Computed values

Ca₂Zn₃Ga₄Si (P-4m2)
functional: r2SCAN
occupation n_3d per Zn atom: 9.9
occupied Zn 3d band center relative to the Fermi level: -7.79 eV
occupation n_4s per Ga atom: 1.4
occupied Ga 4s band center relative to the Fermi level: -6.64 eV
occupation n_4p per Ga atom: 2.9
occupied Ga 4p band center relative to the Fermi level: -3.18 eV

LuAuGe (P6₃mc)
functional: r2SCAN
occupation n_5d per Lu atom: 2.2
occupied Lu 5d band center relative to the Fermi level: -4.06 eV
occupation n_4f per Lu atom: 14
occupied Lu 4f band center relative to the Fermi level: -6.12 eV
occupation n_5d per Au atom: 9.5
occupied Au 5d band center relative to the Fermi level: -6.21 eV

natrochalcite-type NaNi₂Mo₂O₁₀H₃
functional: r2SCAN+U
occupation n_1s per H atom: 0.3
band center ε_1s − E_VBM of occupied H states: -6.70 eV

Mo₂RuPd (I4/mmm)
functional: r2SCAN
occupation n_4d per Mo atom: 5.2
occupied Mo 4d band center relative to the Fermi level: -2.79 eV
occupation n_4d per Ru atom: 7.2
occupied Ru 4d band center relative to the Fermi level: -2.82 eV
occupation n_4d per Pd atom: 9.0
occupied Pd 4d band center relative to the Fermi level: -4.21 eV

C₉H₉NO₄ (P-1)
functional: r2SCAN+rVV10
occupation n_2p per C atom: 2.7
band center ε_2p − E_VBM of occupied C states: -4.63 eV
occupation n_1s per H atom: 0.6
band center ε_1s − E_VBM of occupied H states: -5.32 eV
occupation n_2p per O atom: 4.5
band center ε_2p − E_VBM of occupied O states: -3.99 eV

LaTi2Pt2 (I4/mmm)
functional: r2SCAN
occupation n_5d per La atom: 2.3
occupied La 5d band center relative to the Fermi level: -2.13 eV
occupation n_4f per La atom: 0.1
occupied La 4f band center relative to the Fermi level: -1.97 eV
occupation n_3d per Ti atom: 2.8
occupied Ti 3d band center relative to the Fermi level: -2.20 eV

Sr₂Pt₄AuAs₃ (P-4m2)
functional: r2SCAN
occupation n_5d per Pt atom: 9.0
occupied Pt 5d band center relative to the Fermi level: -3.45 eV
occupation n_5d per Au atom: 9.7
occupied Au 5d band center relative to the Fermi level: -4.51 eV
occupation n_4s per As atom: 1.7
occupied As 4s band center relative to the Fermi level: -11.84 eV

AgBiCdF₆ (P-6)
functional: r2SCAN
occupation n_4d per Cd atom: 10
band center ε_4d − E_VBM of occupied Cd states: -6.38 eV
occupation n_2p per F atom: 5.7
band center ε_2p − E_VBM of occupied F states: -3.46 eV